{"compound": "substitutional Ni on Ti sites at the (113) twin boundary of C54-TiSi2", "system": "substituting for Ti 1.2 Å from the boundary plane, one solute atom per 0.72 nm², with a the shortest axis and c the longest", "method": "DFT-r2SCAN", "remark": "not checked against measurements", "segregation energy from a substitutional site in bulk TiSi2 (negative if bound) [eV]": -1.89}